Calculated properties

crystal; symmetry; method; result
CaSnSb2 (calcium tin antimonide); I4/mcm; r2SCAN+rVV10; "unscreened Drude plasma frequency ħω_p 2.13 eV; smallest eigenvalue of the unscreened plasma frequency tensor 2.04 eV; lowest plasmon energy ħω_pl 14.03 eV; αs (opaque sample) 50 %; light transmittance τv of a 10 nm layer 18 %; hyperbolic bandwidth 0.00 eV"
Ba2NiIrGa6; R-3m; DFT-r2SCAN; "unscreened Drude plasma frequency ħω_p 2.21 eV; smallest eigenvalue of the unscreened plasma frequency tensor 2.10 eV; lowest plasmon energy ħω_pl 12.21 eV; αs (opaque sample) 44 %; light transmittance τv of a 10 nm layer 21 %; hyperbolic bandwidth 0.00 eV"
Mg-Ti-Pd-In compound MgTiPdIn; P4mm; DFT-r2SCAN; "unscreened Drude plasma frequency ħω_p 4.39 eV; smallest eigenvalue of the unscreened plasma frequency tensor 4.01 eV; lowest plasmon energy ħω_pl 12.39 eV; αs (opaque sample) 43 %; light transmittance τv of a 10 nm layer 21 %; hyperbolic bandwidth 0.00 eV"
rock-salt NdSe; Fm-3m; r2SCAN+rVV10; "unscreened Drude plasma frequency ħω_p 6.42 eV; lowest plasmon energy ħω_pl 2.59 eV; width of the transparent region above the plasmon frequency 0.04 eV; −ε′/ε″ (633 nm) 3.1; αs (opaque sample) 29 %; light transmittance τv of a 10 nm layer 83 %"
Ba-Ni-Zn compound Ba2Ni5Zn12; R-3m; DFT-r2SCAN; "unscreened Drude plasma frequency ħω_p 3.15 eV; smallest eigenvalue of the unscreened plasma frequency tensor 2.95 eV; lowest plasmon energy ħω_pl 11.68 eV; −ε′/ε″ (633 nm) 0.11; αs (opaque sample) 39 %; light transmittance τv of a 10 nm layer 25 %"
TaCu5Au4; P4/mmm; DFT-r2SCAN; "unscreened Drude plasma frequency ħω_p 5.04 eV; smallest eigenvalue of the unscreened plasma frequency tensor 3.20 eV; −ε′/ε″ (633 nm) 0.39; αs (opaque sample) 32 %; light transmittance τv of a 10 nm layer 25 %; hyperbolic bandwidth 0.00 eV"
Ca2Pd2Cu4P5 (calcium palladium copper phosphide); I4/mmm; DFT-r2SCAN; "unscreened Drude plasma frequency ħω_p 3.79 eV; smallest eigenvalue of the unscreened plasma frequency tensor 3.64 eV; lowest plasmon energy ħω_pl 17.24 eV; αs (opaque sample) 54 %; light transmittance τv of a 10 nm layer 36 %; hyperbolic bandwidth 0.00 eV"
Mg4RhIrIn2; P-6m2; DFT-r2SCAN; "unscreened Drude plasma frequency ħω_p 5.28 eV; smallest eigenvalue of the unscreened plasma frequency tensor 4.50 eV; lowest plasmon energy ħω_pl 12.99 eV; −ε′/ε″ (633 nm) 0.12; αs (opaque sample) 37 %; light transmittance τv of a 10 nm layer 32 %"
Sr-Cu compound SrCu5; F-43m; DFT-r2SCAN; "unscreened Drude plasma frequency ħω_p 4.47 eV; lowest plasmon energy ħω_pl 9.34 eV; −ε′/ε″ (633 nm) 0.44; αs (opaque sample) 34 %; light transmittance τv of a 10 nm layer 31 %; mean imaginary part of the interband dielectric function from 800 to 2500 nm 37"
Ni2CaAsP; I4mm; DFT-r2SCAN; "unscreened Drude plasma frequency ħω_p 4.56 eV; smallest eigenvalue of the unscreened plasma frequency tensor 4.27 eV; lowest plasmon energy ħω_pl 3.04 eV; width of the transparent region above the plasmon frequency 0.00 eV; αs (opaque sample) 47 %; light transmittance τv of a 10 nm layer 32 %"
Hf6CO; P-31c; DFT-r2SCAN; "unscreened Drude plasma frequency ħω_p 1.79 eV; smallest eigenvalue of the unscreened plasma frequency tensor 1.56 eV; lowest plasmon energy ħω_pl 16.99 eV; αs (opaque sample) 48 %; light transmittance τv of a 10 nm layer 25 %; hyperbolic bandwidth 0.00 eV"
Mg-Ni-Zn compound MgNi2Zn; Fm-3m; DFT-r2SCAN; "unscreened Drude plasma frequency ħω_p 6.19 eV; lowest plasmon energy ħω_pl 14.97 eV; −ε′/ε″ (633 nm) 0.62; αs (opaque sample) 36 %; light transmittance τv of a 10 nm layer 37 %; mean imaginary part of the interband dielectric function from 800 to 2500 nm 22"